Cs₂KTlF₄ (Cm) | rev-vdW-DF2 (remark: doubtful: it includes the strain energy of another functional's geometry) | mixing energy relative to Cs₃TlF₄ and K₃TlF₄ in the R3m structure 32.11 meV/atom